orthorhombic AlZnAsTe (Pmn2_1) was studied in r2SCANh, where its computed band gap equals 2.35 eV.
Within r2SCAN+rVV10, orthorhombic PdK2Br2F2 (Cmmm) is found to have a net moment of 0.00 μB/atom.
cubic IrBa3Br3 (Pm-3m) was studied in r2SCAN+rVV10, where its energy of formation equals -1.64 eV/atom.
Within DFT (r2SCAN), hexagonal InAu5 (P6_322) is found to have a net moment of 0.00 μB/atom.